Calculated properties

With DFT-r2SCAN, we obtain for CaMgIn [P4/nmm] an average Ca Bader charge of 1.35 e, an average Mg Bader charge of 1.26 e and an average In Bader charge of -2.61 e.

Calculations on C4H4B2N20 [P-1, No. 2] with r2SCAN+rVV10 yield an average C Bader charge of 0.57 e, an average H Bader charge of 0.19 e, an average B Bader charge of 2.31 e and an average N Bader charge of -0.38 e.

With r2SCAN+rVV10, we obtain for ZnSnBiSb [R3m, No. 160] an average Zn Bader charge of 0.25 e, an average Sn Bader charge of 0.32 e, an average Bi Bader charge of -0.26 e and an average Sb Bader charge of -0.32 e.

Calculations on C22H30CuN4O14S2 [P-1, No. 2] with r2SCAN+rVV10 yield an average N Bader charge of -1.33 e, an average H Bader charge of 0.35 e, an average Cu Bader charge of 1.16 e, an average C Bader charge of 0.23 e, an average O Bader charge of -1.31 e and an average S Bader charge of 3.38 e.

Calculations on La5Ag2Zn [I4/mcm, No. 140] with DFT-r2SCAN yield an average La Bader charge of 0.89 e, an average Ag Bader charge of -1.48 e and an average Zn Bader charge of -1.51 e.

With r2SCAN+rVV10, we obtain for C14H10F4I2N6 [P21/c, No. 14] an average C Bader charge of 0.55 e, an average H Bader charge of 0.24 e, an average N Bader charge of -1.31 e, an average I Bader charge of 0.29 e and an average F Bader charge of -0.69 e.

With DFT-r2SCAN, we obtain for Zr2NiSiP [P63/mmc, No. 194] an average Zr Bader charge of 1.70 e, an average Ni Bader charge of -1.07 e, an average Si Bader charge of -0.60 e and an average P Bader charge of -1.74 e.

Calculations on Sc6Ru5Al7 [P63/mcm] with DFT-r2SCAN yield an average Sc Bader charge of 1.50 e, an average Ru Bader charge of -3.39 e and an average Al Bader charge of 1.13 e.